ZnTe:Na (F-43m, N_Na = 2.8×10²⁰ cm⁻³, 1.56% of Zn sites), periodically repeated neutral impurity, at the pure host's r2SCAN+rVV10 lattice constants, SOC not included / r2SCAN (remark: not checked against measurements) / doped-to-undoped band velocity ratio at the Fermi surface, corrected for supercell band folding: 0.90 / retained spectral weight (unfolded band, Fermi surface): 87 % / Na-derived fraction of the band at the Fermi level EF: 0.2 % / wavefunction weight of the undoped band on the replaced atom at kF: 0.3 %
Sn_4 cluster on β-Si3N4(10-10) with 4.5 NH2 and 4.5 NH groups per nm², putative global minimum, unreacted with the surface / PBEsol (remark: the same calculation in r2SCAN+rVV10 missed its lab check; may include a change of the surface itself) / −E_form per atom of the adsorbed cluster, relative to isolated adatoms (positive = stable): 1.43 eV / dissociation energy for loss of one atom as an isolated adatom: 2.58 eV / fragmentation energy into adsorbed clusters of 2 and 2 atoms: 2.24 eV
dititanium nitride (Ti2N) (#136), anti-rutile-type structure, in tension along [100], other stresses relaxed / RPBE (remark: not checked against measurements) / nominal tensile strain at the stress maximum: 30 %
adsorbate-free W (110) facet, C atom (bonded to 2 H, C and Si) of intact adsorbed Si(nPr)Cl3, surface concentration Γ = 0.88 nm⁻² / r2SCAN on r2SCAN+rVV10 geometries (remark: at best metastable, as a reacted form is lower) / ground-state Bader charge of C: -0.78 e / Q_Bader of C (final state, incl. core-hole charge): -1.45 e / gain in QTAIM electron population of the adsorbate due to the core hole (exaggerates the charge transfer): 0.44